DFT results

α-quartz silicon dioxide, (0001) surface plane, 5.5 Å film by MACE-MPA-0 (machine-learned potential) -> E_surf 2.2 J m-2 [experimental value: SiO2 (quartz, P3121): mean surface energy = 0.78 J/m² (powder)]
Mo in Im-3m, (110) surface, 6.7 Å film by LDA -> E_surf 3.5 J m-2 [experimental value: Mo (bcc, Im-3m): mean surface energy = 2.2 J/m²]
Bi1 Na1 O2 in #11, (001) surface plane, 12.9 Å film by PBE (remark: doubtful: the cells may differ in a second way, such as a distortion that only some of them made, so their differences needn't come from the stated change) -> E_surf -0.5 J m-2
Pb1 Pd2 Y2 in #127, (100) surface plane, 7.7 Å film by PET-OMAD-S (machine-learned potential) -> E_surf 1.2 J m-2
MAX-phase Ti2AlN, (11-20) surface plane, 4.5 Å film by PBE -> E_surf 2.2 J m-2
rock salt scandium mononitride, (110) surface plane, 6.4 Å film by LDA (remark: doubtful: it includes the strain energy of another functional's geometry) -> E_surf 2.9 J m-2
chalcopyrite-type zinc silicon diphosphide, (110) surface plane, 5.7 Å film by SevenNet-0 (machine-learned potential) -> E_surf 0.7 J m-2
Pb5 Se6 Sn1 in #12, (010) surface plane, 19.3 Å film by PET-OMAD-S (machine-learned potential) -> E_surf 0.4 J m-2
tetragonal diiron arsenide, (100) surface plane, 9.2 Å film by PET-OMat-S (machine-learned potential) -> E_surf 1.4 J m-2
TiRhCoAl in P4mm, (110) surface, 4.2 Å film by PBE -> E_surf 1.8 J m-2
palladium diselenide in #205, (001) surface plane, 9.3 Å film by MACE-MPA-0 (machine-learned potential) -> E_surf 0.2 J m-2
Co1 Ge2 Ir1 in #4, (001) surface plane, 9.6 Å film by MACE-MPA-0 (machine-learned potential) -> E_surf 1.1 J m-2
ordered AlP0.6As0.4 in #44, (100) surface plane, 7.9 Å film by PBEsol -> E_surf 0.9 J m-2
Al1 Cu1 Ni2 in #25, (110) surface plane, 6.2 Å film by PET-OMat-S (machine-learned potential) -> E_surf 1.5 J m-2
Al3 Ni2 Ti1 in #164, (10-10) surface plane, 4.8 Å film by PET-OMat-S (machine-learned potential) -> E_surf 1.4 J m-2
MoAlB MAB phase, (001) surface plane, 9.3 Å film by WC (remark: doubtful: it includes the strain energy of another functional's geometry) -> E_surf 3.1 J m-2